wurtzite GaN (space group P63mc), interstitial Mo, charge +2, spin 1, about Cs symmetry, nucleus: Mo with 6 N at 2.08 to 2.43 Å and 5 Ga at 2.31 to 2.69 Å, part of the defect and with the most spin | DD-PBE0 on HSE06 geometries (remark: not checked against measurements) | ⁹⁵Mo quadrupolar coupling constant CQ: 3.58 MHz
4H-silicon carbide (space group P63mc, no. 186), molybdenum dopant on a silicon site, 4H polytype, charge -1, spin 3/2, on the quasi-cubic site of Si, about Cs symmetry, nucleus: Mo with 4 C at 2.05 to 2.09 Å, part of the defect and with the most spin | r²SCAN on HSE06 geometries (remark: not checked against measurements) | ⁹⁵Mo quadrupolar coupling constant CQ: 6.83 MHz
monoclinic gallium oxide, molybdenum dopant on a gallium site, charge +2, spin 1/2, on the Ga site with 6 O at a mean 2.00 Å, about Cs symmetry, nucleus: Mo with 6 O at 1.90 to 2.09 Å, part of the defect and with the most spin | PBEsol on HSE06 geometries (remark: not checked against measurements) | ⁹⁵Mo quadrupolar coupling constant CQ: -3.70 MHz
alpha-alumina (space group R-3c, no. 167), molybdenum dopant on an aluminum site, charge +2, spin 1/2, about C1 symmetry, nucleus: Mo with 6 O at 1.81 to 2.02 Å, part of the defect and with the most spin | DD-PBE0 on HSE06 geometries (remark: not checked against measurements) | ⁹⁵Mo quadrupolar coupling constant CQ: -7.06 MHz